DFT results

- Ba2V2Se2OF2 (I4/mmm): DFT (LDA) (remark: not the ground state) spin polarization near the Fermi level 23.53 %
- CeAu2Mg (Fm-3m): WC spin polarization near the Fermi level 52.65 %, largest local spin magnetic moment μ_spin 0.535 Bohr magnetons
- ZrNiCuZn (F-43m), on the lattice of TiNiCuZn: DFT-HSE06 spin polarization near the Fermi level -5.41 %, largest local spin magnetic moment μ_spin 0.191 Bohr magnetons
- ordered MoOI0.5Br1.5 (P1): optB88-vdW spin polarization near the Fermi level -3.09 %